DFT results

Sc-Mg-Co compound ScMg2Co in P4mm, #99 by r2SCAN → electrons per atom (filled shells, Sc 3d) 2.1, band centre from the Fermi level (filled shells, Sc 3d) -1.47 eV, electrons per atom (filled shells, Co 3d) 8.0, band centre from the Fermi level (filled shells, Co 3d) -1.80 eV
C10H12Br4N2Pb in C2/m by r2SCAN+rVV10 → electrons per atom (filled shells, Pb 6p) 1.1, band centre from the valence band top (filled shells, Pb 6p) -2.44 eV, electrons per atom (filled shells, C 2p) 2.6, band centre from the valence band top (filled shells, C 2p) -5.90 eV, electrons per atom (filled shells, Br 4p) 5.6, band centre from the valence band top (filled shells, Br 4p) -1.47 eV
scandium zinc aluminum germanide ScZnAlGe2 in P3m1, #156 by r2SCAN → electrons per atom (filled shells, Sc 3d) 1.8, band centre from the Fermi level (filled shells, Sc 3d) -2.63 eV, electrons per atom (filled shells, Zn 3d) 9.9, band centre from the Fermi level (filled shells, Zn 3d) -7.96 eV, electrons per atom (filled shells, Al 3p) 2.0, band centre from the Fermi level (filled shells, Al 3p) -5.25 eV
Ce-Am-Bi compound Ce2AmBi3 in P-3m1, #164 by r2SCAN+rVV10 → electrons per atom (filled shells, Bi 6s) 1.6, band centre from the Fermi level (filled shells, Bi 6s) -10.04 eV, electrons per atom (filled shells, Bi 6p) 3.6, band centre from the Fermi level (filled shells, Bi 6p) -1.50 eV
calcium magnesium germanide CaMg2Ge2 in P4/nmm, #129 by r2SCAN → electrons per atom (filled shells, Ge 4s) 1.7, band centre from the Fermi level (filled shells, Ge 4s) -8.23 eV, electrons per atom (filled shells, Ge 4p) 4.0, band centre from the Fermi level (filled shells, Ge 4p) -2.18 eV
Fe-Ni-In compound FeNi9In2 in P4/mmm, #123 by r2SCAN → electrons per atom (filled shells, In 5p) 2.5, band centre from the Fermi level (filled shells, In 5p) -4.10 eV
potassium calcium thulium bromide KCaTmBr6 in P-31c, #163 by r2SCAN+rVV10 → electrons per atom (filled shells, K 3p) 6.0, band centre from the valence band top (filled shells, K 3p) -11.58 eV, electrons per atom (filled shells, Tm 5d) 1.7, electrons per atom (filled shells, Br 4p) 5.6, band centre from the valence band top (filled shells, Br 4p) -1.06 eV
NaSnAsO7C in P2_1, #4 by r2SCAN → electrons per atom (filled shells, As 4s) 0.5, band centre from the valence band top (filled shells, As 4s) -9.28 eV, electrons per atom (filled shells, As 4p) 1.2, band centre from the valence band top (filled shells, As 4p) -5.28 eV, electrons per atom (filled shells, O 2p) 4.9, band centre from the valence band top (filled shells, O 2p) -2.87 eV
yttrium iron silicide YFe4Si2 in Pnnm, #58 by r2SCAN → electrons per atom (filled shells, Y 4d) 2.4, band centre from the Fermi level (filled shells, Y 4d) -2.65 eV, electrons per atom (filled shells, Fe 3d) 6.8, band centre from the Fermi level (filled shells, Fe 3d) -2.44 eV, electrons per atom (filled shells, Si 3p) 3.2, band centre from the Fermi level (filled shells, Si 3p) -3.51 eV
Sr4P2O in Cmce, #64 by r2SCAN+rVV10 → electrons per atom (filled shells, P 3p) 4.9, band centre from the valence band top (filled shells, P 3p) -0.89 eV, electrons per atom (filled shells, O 2p) 5.4, band centre from the valence band top (filled shells, O 2p) -3.00 eV
Y3IrSn2 in Pnma by r2SCAN → electrons per atom (filled shells, Y 4d) 2.0, band centre from the Fermi level (filled shells, Y 4d) -2.09 eV, electrons per atom (filled shells, Ir 5d) 8.1, band centre from the Fermi level (filled shells, Ir 5d) -2.67 eV, electrons per atom (filled shells, Sn 5s) 1.4, band centre from the Fermi level (filled shells, Sn 5s) -7.65 eV
rhodium aluminum silicide RhAl6Si2 in P-62m, #189 by r2SCAN → electrons per atom (filled shells, Rh 4d) 8.5, band centre from the Fermi level (filled shells, Rh 4d) -3.78 eV, electrons per atom (filled shells, Al 3p) 1.9, band centre from the Fermi level (filled shells, Al 3p) -4.86 eV, electrons per atom (filled shells, Si 3p) 3.1, band centre from the Fermi level (filled shells, Si 3p) -3.90 eV